First-principles data

BaMgAu [P4/nmm]
functional: GGA-PBEsol
room-temperature resistivity: 33.1 μΩ-cm

RbCuSe [P-6m2, #187]
functional: MN15-L
CBM effective mass: 0.13 m_0

Cs3K2AgSb2 [R-3m, #166]
functional: GGA-PBEsol
computed E_g^dir: 1.455 eV

K2HgSnSe4 [I-42m, #121]
functional: r2SCANh
computed E_g^dir: 2.544 eV